Calculated properties

Compound  Space group  Theory  Result
BiCdO2F  P21/m  r2SCAN+rVV10 shifted to the HSE06 gap  index of refraction at 589 nm along a principal axis tilted 16° from a 2.04; refractive index n for 589 nm light polarised at 20° to the c axis 2.12; index of refraction along b at a wavelength of 589 nm 2.14
LaCo4Sn6  I-42m  r²SCAN  net spin moment 0.19 μ_B/atom